Simulation summary

Ba5Ga5Ge (space group P-6m2)
functional: N12
volume: 29.1 Å³/atom

Fe5Te4 (space group I4/m, no. 87)
functional: MACE-MPA-0 (machine-learned potential)
shear modulus (Hill average): 25.94 GPa
Young's modulus (Hill average): 66.91 GPa
elastic constant C11: 80.77 GPa
elastic constant C12: 42.63 GPa
elastic constant C13: 32.61 GPa
elastic constant C33: 100.2 GPa

Zn4Mg3Se3Te4 (space group R3m)
functional: DFT-PBEsol
formation energy: -0.64 eV/atom

Ti5WNi4 (space group P4/mmm, no. 123)
functional: MACE-MPA-0 (machine-learned potential)
formation energy: -0.30 eV/atom

Ge7Si4C3 (space group R3m, no. 160), +1.6% equibiaxial strain in (0001)
functional: DFT-PBEsol
volume: 17.5 Å³/atom

Na3Ba3Sb2Bi (space group P-62m, no. 189), [11-20]–[0001] shear strain: +1.2%
functional: DD-r2SCANH
calculated band gap: 1.50 eV

ScAgS2O8 (space group C2/m, no. 12)
functional: PBEsol+U
mean electron effective mass: 2.20 m_e

Ti3HfMn4 (space group Fmmm, no. 69)
functional: SevenNet-0 (machine-learned potential)
remark: without LO-TO splitting
highest zone-center phonon frequency: 264 cm-1

Pd2Si3 (space group P63/mmc, no. 194)
functional: DFT-PBEsol
remark: without LO-TO splitting
highest zone-center phonon frequency: 330 cm-1

C4H5Cl3O3 (space group P-1), at 6 GPa
functional: r2SCAN+D3(BJ)-ATM+SOC
volume: 9.9 Å³/atom

Sn4Si3Ge (space group P3m1, no. 156), +0.75% equibiaxial strain in (0001)
functional: DFT-PBEsol
energy relative to the unstrained cell: 1.122 meV/atom
mean in-plane stress, positive in tension: 1.000 GPa

Cd3HgS4 (space group Amm2), -0.75% biaxial strain in the (010) plane
functional: DFT (LDA)
mean electron effective mass: 0.10 m_e